Calculated properties

Q: What does SG4 give for ZnHg4Se2Te3 [I-4m2] (remark: without LO-TO splitting)?
A: The maximum zone-center phonon frequency (no LO-TO splitting) is 181 cm⁻¹.

Q: What does r2SCAN give for SrTi2V2O9 [P1]?
A: The net magnetization is 0.14 μB per atom.

Task: estimate the LDA result for InPbTe2 [P4/mmm] (remark: doubtful: it includes the strain energy of another functional's geometry).
Answer: ΔE_f -0.28 eV per atom

Q: What does SevenNet-l3i5 (machine-learned potential) give for AuInO2 [R-3m]?
A: The average volume per atom is 15.4 Å^3/atom.